Computed values

DFT (r2SCAN) predicts that Zr2Pd3Au4 [C2/m] has a real relative permittivity (n² − k²) at 633 nm of 8.1 and an imaginary part of the dielectric constant at a wavelength of 633 nm of 21.

DFT (r2SCAN) predicts that spinel CuCrTiS4 [Imma] has a mean atomic volume of 17.5 Å³ per atom.

DFT (r2SCAN) predicts that IrNb3S6 [P6322] has a ρλ along the worst axis of 69.8 ×10⁻¹⁶ Ω m².

r2SCAN+rVV10 predicts that C10H6Cu2N4 [C2/c] has an electron effective mass along a direction 14° from [001] of 2.6 mₑ, a me* along b of 5.5 mₑ and a me* at 14° from the (100) plane normal of 9.3 mₑ.

DFT (r2SCAN) predicts that Zr11Ni4Zn9 [Cmmm] has a Bader volume averaged over Zr sites of 15.9 Å³, a Bader volume averaged over Ni sites of 17.5 Å³ and a Bader volume averaged over Zn sites of 19.4 Å³.

r2SCAN+U predicts that Li3Ni3FeO8 [P-1] has a depth of the other spin channel's band edge below the valence band maximum of 0.36 eV and an E_CBM(opposite spin) − E_CBM of 0.21 eV.

hybrid DFT (HSE06) gives Cs4NpCl7 [C2/m] a calculated band gap of 3.78 eV.

DFT (r2SCAN) predicts that La2AuSn2 [C2/m] has a heat of formation of -0.91 eV atom⁻¹.

hybrid DFT (HSE06) gives K2SbCl5 [P21/c] a calculated band gap of 4.22 eV.

DFT (r2SCAN) gives Sr2LaPd [P4/nmm] a density of states at the Fermi energy of 0.72 per eV per atom.

DFT (r2SCAN) gives Ti3Ta3N [Fd-3m] an ε2^inter(0.5 eV) of 119, an ε2^inter(0.75 eV) of 67, an ε2^inter(1 eV) of 53, an ε2^inter(1.25 eV) of 41, an ε2^inter(1.5 eV) of 33 and an ε2^inter(2 eV) of 27.

DFT (r2SCAN) predicts that Ag2B2SeS3 [C2] has an average Bader charge of Ag of 0.44 e, an average Bader charge of B of 1.42 e, an average Bader charge of Se of -0.58 e and an average Bader charge of S of -1.04 e.